DFT results

* otherwise H-covered Si(001)-2×1, reaction SiH2CH3* + H* → SiH2* + CH4(g) (elimination from an adsorbed fragment; the group's CH3 leaves with the other site's H) at the two atoms of one dimer (Si-SiH2CH3 and Si-H), 2.36 nm² cell: transition-state theory on RPBE//r²SCAN+rVV10 (remark: not checked against measurements; may be too high, as the path was followed without spin) log₁₀ of the first-order rate constant for barrier crossing at 400 °C, in s⁻¹ -7.8, log₁₀ of the first-order rate constant for barrier crossing at 600 °C, in s⁻¹ -3.0, log₁₀ of the first-order rate constant for barrier crossing at 800 °C, in s⁻¹ -0.1, log₁₀ of the first-order rate constant for barrier crossing at 1000 °C, in s⁻¹ 2.0
* amorphous SiO2 surface with 1.4 free OH/nm², etch step (*O)3Si(OH) + HF(g) + H2O(g) → (*O)3SiF + H2O(g) + H2O(g) (HF replacing OH, with H2O as the proton's relay), scission of the 1.62 Å bond at the Si with starting Si-O bonds of 1.62, 1.64, 1.64 and 1.66 Å, in-plane cell area 1.45 nm²: transition-state theory on HSE06-D3(BJ)//r²SCAN+rVV10 (remark: r2SCAN+rVV10 missed its lab check on barriers; a lower adsorbed state, with the proton already passed, may exist; one patch of a glass that a learned potential made; one site of one small amorphous model; other bonds change too; the products lie above the transition state; the surface is metastable, as it has a lower form) log10 of the elementary-step rate constant in s⁻¹ from the adsorbed state at T = 25 °C 1.0, log10 of the elementary-step rate constant in s⁻¹ from the adsorbed state at T = 250 °C 5.6, log10 of the elementary-step rate constant in s⁻¹ from the adsorbed state at T = 600 °C 8.0
* otherwise H-covered Si(001) with a (2×1) reconstruction, reaction SiCl3* + H* → SiCl2* + HCl(g) (elimination from an adsorbed fragment; the group's Cl leaves with the other site's H, and its Si atom bonds to that site) at the two atoms of one dimer (Ge-SiCl3 and Ge-H), 2.36 nm² surface cell: transition-state theory on ωB97M-V//r²SCAN+rVV10 (remark: not checked against measurements) log₁₀ of the first-order rate constant for barrier crossing at 400 °C, in s⁻¹ -9.3, log₁₀ of the first-order rate constant for barrier crossing at 600 °C, in s⁻¹ -3.9, log₁₀ of the first-order rate constant for barrier crossing at 800 °C, in s⁻¹ -0.5, log₁₀ of the first-order rate constant for barrier crossing at 1000 °C, in s⁻¹ 1.8